Computed values

wurtzite AlN doped with 16.7% Y on the cation sites, (0001) film at +1% biaxial strain, one quasi-random Al40Y8N48 cell, single domain by DFT (PBEsol) (remark: the same calculation in r2SCAN+rVV10 missed its lab check) -> piezoelectric strain coefficient d33,f of a clamped thin film, normal to the film plane 8.54 pm/V